Simulation summary

zirconium mononitride (space group No. 164), O on the N site (O_N), substituted fraction x = 1/18; PBEsol; substitution energy E_sub: -1.6 eV
Mo6InAs (space group Pm-3), Ga substituting for In, 1 in 4; PET-OMAD-S (machine-learned potential); substitution energy E_sub: -1.5 eV
ZnS (space group R3m), Cl substituting for S (site 1 of 3), 1 in 12; PBEsol+D3; substitution energy E_sub: 2.3 eV
TiSi3O8 (space group No. 71), As on the O site (As_O) (site 2 of 3), substituted fraction x = 1/24; PW91 (remark: doubtful: it includes the strain energy of another functional's geometry); substitution energy E_sub: 9.2 eV
Ge5Si (space group No. 156), B on the Si site (B_Si) (site 2 of 2), substituted fraction x = 1/6; SevenNet-0 (machine-learned potential); substitution energy E_sub: 1.3 eV
beta-Si3N4 (space group P63/m), Ge substituting for Si, 1 in 12; MS2 (remark: doubtful: it includes the strain energy of another functional's geometry); substitution energy E_sub: 2.4 eV
rhombohedral aluminium carbide, Hg on the Al site (Hg_Al) (site 1 of 2), substituted fraction x = 1/16; r²SCAN+D3(BJ) (remark: doubtful: it includes the strain energy of another functional's geometry); substitution energy E_sub: 5.8 eV
wurtzite gallium(III) nitride (space group No. 186), C on the N site (C_N), substituted fraction x = 1/18; r²SCAN (remark: doubtful: it includes the strain energy of another functional's geometry); substitution energy E_sub: 3.8 eV
Hf2TaSe6 (space group No. 164), Sb on the Se site (Sb_Se) (site 2 of 3), substituted fraction x = 1/24; PBE (remark: doubtful: it includes the strain energy of another functional's geometry); substitution energy E_sub: 1.7 eV
LuIn3 (space group No. 221), Zr on the Lu site (Zr_Lu), substituted fraction x = 1/8; PET-OMat-S (machine-learned potential); substitution energy E_sub: 0.4 eV
ordered Ge0.75Si0.25 (space group No. 10), P on the Ge site (P_Ge) (next to 3 Ge and 1 Si), substituted fraction x = 1/24; PET-OMAD-S (machine-learned potential); substitution energy E_sub: 0.2 eV
ordered Ba1.5Sr0.5H3NSe6 (space group No. 174), P on the Se site (P_Se) (2-fold site), substituted fraction x = 1/12; PBE; substitution energy E_sub: 0.6 eV
TaW2MoN4 (space group No. 164), vanadium on the Ta site, substituted fraction x = 1/4; r²SCAN; substitution energy E_sub: -0.5 eV
ordered In0.5Ga0.5S0.5Se0.5, Mg on the In site (Mg_In) in a sheet, substituted fraction x = 1/9; PBE; substitution energy E_sub: -0.2 eV
ordered In1.5Ga0.5O3 (space group No. 146), Cd on the Ga site (Cd_Ga), substituted fraction x = 1/4; PBE; substitution energy E_sub: 3.6 eV
hexagonal caesium cadmium bromide, Sb on the Cd site (Sb_Cd), substituted fraction x = 1/6; SCAN (remark: doubtful: it includes the strain energy of another functional's geometry); substitution energy E_sub: 3.2 eV
Li2F (space group No. 164), O on the F site (O_F), substituted fraction x = 1/9; PBEsol (remark: doubtful: it includes the strain energy of another functional's geometry); substitution energy E_sub: -0.1 eV
ordered W0.5Mo0.5SeTe (space group No. 187), Nb on the W site (Nb_W), substituted fraction x = 1/4; PBE (remark: doubtful: it includes the strain energy of another functional's geometry); substitution energy E_sub: -1.2 eV
CdZn2Te3 (space group P3m1), In substituting for Zn (site 1 of 2), 1 in 8; PBE; substitution energy E_sub: 0.9 eV
GeBi2Sb2Te7 (space group No. 164), P on the Te site (P_Te) (next to 3 Ge and 3 Sb), substituted fraction x = 1/21; LDA; substitution energy E_sub: 0.9 eV
Ga3Al3As5Sb (space group No. 156), Si on the As site (Si_As) (site 3 of 5), substituted fraction x = 1/15; PBE (remark: doubtful); substitution energy E_sub: 1.2 eV
Sc4Ir7Si6 (space group No. 229), Zr on the Sc site (Zr_Sc), substituted fraction x = 1/8; PBEsol; substitution energy E_sub: 0.0 eV
cubic diamond (carbon), As substitutional (As_C), substituted fraction x = 1/54; PBE; substitution energy E_sub: 10.1 eV
SnSi5C6 (space group No. 8), P on the C site (P_C) (site 4 of 6), substituted fraction x = 1/12; PET-OMat-S+D3(BJ) (machine-learned potential); substitution energy E_sub: 1.5 eV